Calculated properties

rhombohedral In4AgPt2 (R-3m, no. 166), fixed Ni2AgIn4 cell by r²SCAN -> electronic DOS in a window of about ±0.2 eV centered on the Fermi energy 0.383 states/eV per atom, VRH shear modulus G 17.98 GPa, VRH-averaged elastic modulus E 51.82 GPa, single-crystal elastic constant C11 150.3 GPa, single-crystal elastic constant C12 142.9 GPa, single-crystal elastic constant C13 132.7 GPa
AlB2-type TaB2 (P6/mmm, no. 191), uniaxial strain ∥ [0001]: -1.5%, transverse dimensions constant by WC -> electronic DOS in a window of about ±0.2 eV centered on the Fermi energy 0.321 states/eV per atom, mean Fermi velocity ⟨vF⟩ 8.961 10⁵ m/s
monoclinic CoSe2 (C2/m, no. 12), P = 3 GPa by r2SCAN+rVV10 -> electronic DOS in a window of about ±0.2 eV centered on the Fermi energy 0.279 states/eV per atom
Co2Fe3Ni2 (R3m) by GGA-PBEsol -> electronic DOS in a window of about ±0.2 eV centered on the Fermi energy 1.403 states/eV per atom, spin polarisation of the electronic states near the Fermi level -12.49 %, max. atomic spin moment ms 2.304 μ_B
monoclinic Ni7Mn3 (C2/m, no. 12) by HSE (remark: not the ground state) -> electronic DOS in a window of about ±0.2 eV centered on the Fermi energy 0.247 states/eV per atom, spin polarisation of the electronic states near the Fermi level -14.40 %, max. atomic spin moment ms 3.934 μ_B
tetragonal GaHgSe2 (I4/mcm, no. 140) by LDA -> electronic DOS in a window of about ±0.2 eV centered on the Fermi energy 0.437 states/eV per atom
hexagonal Ga3PtCd3Ge2 (P-62m, no. 189), P = 6 GPa by r²SCAN (remark: doubtful) -> electronic DOS in a window of about ±0.2 eV centered on the Fermi energy 0.341 states/eV per atom
tetragonal AgZrSc4 (P4/mmm, no. 123), ε_biax = +2.4% in the (001) plane by r2SCAN+SOC -> electronic DOS in a window of about ±0.2 eV centered on the Fermi energy 1.398 states/eV per atom
tetragonal WGe2 (I4/mmm, no. 139) by SCAN+rVV10 -> electronic DOS in a window of about ±0.2 eV centered on the Fermi energy 0.188 states/eV per atom, mean Fermi velocity ⟨vF⟩ 4.741 10⁵ m/s
rhombohedral In4Rh2IrBa (R-3m, no. 166), ε_biax = +3% in the (11-20) plane by r²SCAN -> electronic DOS in a window of about ±0.2 eV centered on the Fermi energy 0.540 states/eV per atom, strain energy Es 15.72 meV atom⁻¹, half-trace of the in-plane stress tensor (compression negative) 3.422 GPa
CaNi2Sb2 (P4/nmm) by HSE12s -> electronic DOS in a window of about ±0.2 eV centered on the Fermi energy 0.366 states/eV per atom
tetragonal Al4Cu5 (I4/mmm, no. 139), -1% [100] uniaxial strain by GGA-PBEsol -> electronic DOS in a window of about ±0.2 eV centered on the Fermi energy 0.334 states/eV per atom, strain energy Es 0.155 meV atom⁻¹, tension-positive uniaxial stress -0.668 GPa
rhombohedral Cd3Sn2Se3Te2 (R-3m, no. 166) by GGA-PBEsol -> electronic DOS in a window of about ±0.2 eV centered on the Fermi energy 0.248 states/eV per atom
hexagonal Au2Ge3 (P63/mmc, no. 194) by HSEsol -> electronic DOS in a window of about ±0.2 eV centered on the Fermi energy 0.348 states/eV per atom
monoclinic Al2Ga3N2Sb3 (Cm, no. 8), fixed Ga3Al2N2As3 cell by r2SCAN+rVV10 -> electronic DOS in a window of about ±0.2 eV centered on the Fermi energy 0.086 states/eV per atom
trigonal Bi4Cd5Sr (P-3m1, no. 164), -0.5% [11-20] uniaxial strain by GGA-PBEsol -> electronic DOS in a window of about ±0.2 eV centered on the Fermi energy 0.271 states/eV per atom, strain energy Es 0.066 meV atom⁻¹, tension-positive uniaxial stress -0.109 GPa